{"formula": "O vacancy with added NH near the interface of Al2SiO5 on GaN(0001)", "case": "GaN(0001)/a-Al₂SiO₅, Ga face, interface 1, distance 0.8 Å into a-Al₂SiO₅", "xc": "HISS", "remark": "one site in one model; not checked against measurements", "binding energy (positive if bound) relative to a free NH radical (charge +1 before and after) [eV]": 3.91, "binding energy (positive if bound) relative to a free NH radical (charge 0 before and after) [eV]": 6.07, "binding energy (positive if bound) relative to a free NH radical (Fermi level at the CBM of GaN) [eV]": 6.07}
{"formula": "near-interface O vacancy with added NH, for a-Al₂O₃ on a-SiO₂", "case": "a-Al₂O₃ side of interface 1, d = 1.2 Å", "xc": "HSE06", "remark": "one site in one model; a nearby site is lower; a lower state of another sort isn't counted; includes a wider rearrangement of the stack; a lower structure may be missing; the passivant doesn't stay bonded at the defect; not checked against measurements", "binding energy (positive if bound) relative to a free NH radical (charge +2 before and after) [eV]": 2.09}
{"formula": "a regular As-As bond with added NH near the interface of Al2O3 on As-terminated GaAs(001)", "case": "1.0 Å into the GaAs from interface 1, the upper As-terminated (001) face of GaAs against Al2O3", "xc": "HSE06", "remark": "one site in one model; a lower structure may be missing; the passivant doesn't stay bonded at the defect; the defect moves or rebonds away from this site; not checked against measurements", "binding energy (positive if bound) relative to a free NH radical (charge 0 before and after) [eV]": 3.45}
{"formula": "near-interface O vacancy with added NH, for a-La₂O₃ on a-SiO₂", "case": "a-La₂O₃ side of interface 1, d = 1.8 Å", "xc": "r2SCAN", "remark": "one site in one model; a nearby site is lower; a lower state of another sort isn't counted; not checked against measurements", "binding energy (positive if bound) relative to a free NH radical (charge +1 before and after) [eV]": 3.69}
{"formula": "V_O+NH defect near the interface of a-HfO₂ on single-layer WS₂", "case": "a-HfO₂ side of interface 1, d = 1.1 Å", "xc": "HSE06+D3(BJ)", "remark": "one site in one model; the defect moves or rebonds away from this site; a lower structure may be missing; the passivant doesn't stay bonded at the defect; not checked against measurements", "binding energy (positive if bound) relative to a free NH radical (charge +2 before and after) [eV]": 2.47, "binding energy (positive if bound) relative to a free NH radical (Fermi level at the VBM of monolayer WS2) [eV]": 2.47}